Calculated properties

the reaction Ni(iPr-dad)* → Ni* + iPr-dad* on Al-terminated Ni2Al3(10-11) (iPr-dad: 1,4-diisopropyl-1,4-diazabutadiene) was studied in rev-vdW-DF2 (remark: this method missed its lab check; the barrier may be far too high, as the top wasn't joined to the reactant; no saddle, as the path falls straight to the products), where its energy of the proposed path's top above the adsorbed reactant equals 0.55 eV.
Within optB88-vdW//rev-vdW-DF2, Hf(NH)F3* → Hf(HF)NF2* on Hf/N-terminated HfN(100) (remark: the same calculation in rev-vdW-DF2 missed its lab check; probably too high; no saddle, and the path may rise further) is found to have an energy of the proposed path's top above the adsorbed reactant of 3.06 eV.
the elementary step Ir(cyclo[C(CH2CH2)CHCHCHCH])(COD)* → Ir(COD)* + cyclo[C(CH2CH2)CHCHCHCH]* over Ir(100) (cod: 1,5-cyclooctadiene) was studied in r2SCAN+rVV10//rev-vdW-DF2 (remark: the same calculation in rev-vdW-DF2 missed its lab check; an adsorbate's ring lies on the surface, and has nearly left its metal; close to its periodic image, so may depend on the cell's size; the barrier may be far too high, as the path may not begin at the reactant's lowest pose; no saddle, as the path falls straight to the products), where its energy of the proposed path's top above the adsorbed reactant equals 0.59 eV.
Within optB88-vdW//rev-vdW-DF2, the reaction Mo(C6H6)2* → Mo(cyclo[CCHCHCHCHCH])(C6H6)* + H* on Si-terminated tetragonal MoSi2(112) (remark: the same calculation in rev-vdW-DF2 missed its lab check; the barrier may be too low, as DFT didn't follow the whole path; the barrier may be far too high, as the top wasn't joined to the reactant; no saddle, as the path falls straight to the products) is found to have an energy of the proposed path's top above the adsorbed reactant of 0.62 eV and an energy of the proposed path's top relative to the gas-phase reactant of -0.53 eV.
Within optB88-vdW//rev-vdW-DF2, the surface reaction MoO2F2_ads → MoO2F_ads + F_ads on Mo(110) with 10.7 × 10¹⁴ cm⁻² of preadsorbed Si (surface cell area 1.12 nm²) (remark: the same calculation in rev-vdW-DF2 missed its lab check on clean surfaces' barriers; the surface itself rearranges; an adsorbed state may be short-lived; no saddle, as the path falls straight to the products) is found to have an energy of the proposed path's top above the adsorbed reactant of 0.09 eV.
Within optB88-vdW//rev-vdW-DF2, the reaction Mo(PF3)2* → Mo(PF3)* + PF3* on Mo/N-terminated β-Mo2N(001) (remark: the same calculation in rev-vdW-DF2 missed its lab check; the barrier may be far too high, as the path may not begin at the reactant's lowest pose; no saddle, as the path falls straight to the products) is found to have an energy of the proposed path's top above the adsorbed reactant of 0.78 eV.
Within rev-vdW-DF2, RhCl(PF3)2* dissociation into RhCl(PF3)* and PF3* on Rh(211) (remark: this method missed its lab check; a bond is so stretched that an adsorbate may be little more than its pieces; it probably has a faster way to split; no saddle, as the path falls straight to the products) is found to have an energy of the proposed path's top above the adsorbed reactant of 0.21 eV.
Within optB88-vdW//rev-vdW-DF2, the surface reaction Al(C2H5)2I* → Al(C2H5)I* + C2H5* on θ-phase CuAl2(101) (Al/Cu termination) (remark: the same calculation in rev-vdW-DF2 missed its lab check; a bond is so stretched that an adsorbate may be little more than its pieces; the barrier may be far too high, as the path may not begin at the reactant's lowest pose; no saddle was found on the path) is found to have an energy of the proposed path's top above the adsorbed reactant of 0.50 eV.